DFT results

formula  space group  system  method  remark  result
CsPdC<sub>2</sub>N<sub>2</sub>Br  I4/mmm, #139  -  GGA-PBEsol  -  volume 25 Å3/atom
Hf2TeSe  P-6m2  -  HSE  -  electronic DOS in a window of about ±0.2 eV centered on the Fermi energy 0.224 states/eV per atom; average electron speed at the Fermi level 5.462 10⁵ m/s
C6H8Br2N2Ni  P2/c  -  M06-2X  -  calculated E<sub>g</sub> (direct) 7.231 eV
FrCs<sub>2</sub>Ag<sub>3</sub>Sb<sub>2</sub>  R-3m, #166  -  GGA-PBEsol  -  E<sub>form</sub> -0.3 eV per atom
BeCu<sub>4</sub>S<sub>5</sub>  R3m, #160  -  r²SCAN  -  calculated band-gap energy 0.0 eV
Fe<sub>3</sub>PdPtNi<sub>7</sub>  Pmmm, #47  -  EAM (force field)  without LO-TO splitting  maximum zone-center phonon frequency (no LO-TO splitting) 303 cm⁻¹
Ag<sub>3</sub>CuSn<sub>2</sub>  Amm2, #38  -  AM05  doubtful: it includes the strain energy of another functional's geometry  E<sub>form</sub> 0.1 eV per atom
NaCd<sub>2</sub>InSe<sub>4</sub>  I-42m, #121  -  GGA-PBEsol  without LO-TO splitting  maximum zone-center phonon frequency (no LO-TO splitting) 208 cm⁻¹
C<sub>11</sub>H<sub>17</sub>NO<sub>3</sub>  P1, #1  -  rVV10  doubtful  orientationally averaged effective hole mass (harmonic average) 4.470 m₀
Pb<sub>3</sub>SeTe<sub>2</sub>  P-3m1, #164  -  AM05  -  calculated E<sub>g</sub> (direct) 0.638 eV
LaSrO2Br  I4mm  -  SevenNet-l3i5+D3(BJ) (machine-learned potential)  -  elastic constant C<sub>44</sub> 1.27 GPa; ν (Hill average) 0.366
Pb<sub>2</sub>Sn<sub>2</sub>HgS<sub>5</sub>  Cm, #8  +1.5% biaxial strain in the (001) plane  HSE  doubtful  orientationally averaged effective hole mass (harmonic average) 0.397 m₀